Simulation summary

[r2SCAN] PdFe4Hf (#216): volume = 14 Å³ per atom
[EAM (force field)] Pt2Pd5 (C2/m): shear modulus (Hill average) = 61.58 GPa, Young's modulus (Hill average) = 170.3 GPa, Poisson's ratio (Hill average) = 0.383, longitudinal speed of sound in a polycrystal = 4.659 km/s, transverse speed of sound in a polycrystal = 2.030 km/s, elastic Debye temperature = 279.0 K
[r2SCAN+D3(BJ)] laitakarite (Bi4Se3) (#166), -2.4% uniaxial strain along [0001]: lattice constant a = 4.294 Å, lattice constant c = 39.81 Å, density = 8.406 g/cm³, mean distance to the nearest neighbour = 2.947 Å, shortest distance from Bi to its first shell of neighbours = 2.886 Å, longest distance from Bi to its first shell of neighbours = 3.079 Å; vs measured: unstrained Bi4Se3 (laitakarite type, R-3m): a = 4.27, c = 39.97 Å
[MS-PBEl] rutile VO2 (#136), +1.2% shear strain between [110] and [001]: density of states within about 0.2 eV of the Fermi level = 0.423 states/eV per atom, spin polarisation near the Fermi level = 100 %, largest spin moment on one atom = 1.129 μB
[SevenNet-l3i5 (machine-learned potential)] Cu4IrTa (#216): formation energy = -0.1 eV per atom
[optPBE-vdW] VZrSe4 (#10) (remark: doubtful: it includes the strain energy of another functional's geometry): formation energy = -1.0 eV per atom
[MACE-MPA-0 (machine-learned potential)] Sn2Ag5 (#123): bulk modulus = 58 GPa
[PET-OMAD-S (machine-learned potential)] PtRuP (#216): lowest optical phonon at the zone centre (negative if imaginary) = 214.1 cm⁻¹